Simulation summary

## amorphous mixed oxide of indium, gallium and zinc in the atomic proportions 1:1:4, O vacancy (charge +1; the missing O was bonded to 4 Zn; nearest metals Zn at 1.8 Å, Zn at 1.9 Å, Zn at 2.0 Å, Zn at 2.3 Å and Ga at 3.5 Å)
HSE06 on r2SCAN geometries results
remark: not checked against measurements; a learned potential made the glass; this form is never the stable one in HSE06
second-moment width √M2 of the full In, Ga and H ESR hyperfine envelope: 3.5 mT
rms EPR linewidth ΔB_rms (whole pattern, In, Ga and H hyperfine structure, top-contributing nucleus left out): 1.6 mT
spin-density participation ratio normalised to a cell of about 160 atoms: 0.072

## InGaZnO4 (amorphous), O vacancy (charge +1; the missing O was bonded to 2 Ga and 1 Zn; nearest metals Ga at 1.8 Å, Ga at 1.8 Å, Zn at 2.4 Å, Ga at 3.9 Å and In at 3.9 Å)
r²SCAN results
remark: not checked against measurements; a learned potential made the glass; this form is never the stable one in HSE06
second-moment width √M2 of the full In, Ga and H ESR hyperfine envelope: 40.9 mT
rms EPR linewidth ΔB_rms (whole pattern, In, Ga and H hyperfine structure, top-contributing nucleus left out): 23.4 mT
spin-density participation ratio normalised to a cell of about 170 atoms: 0.053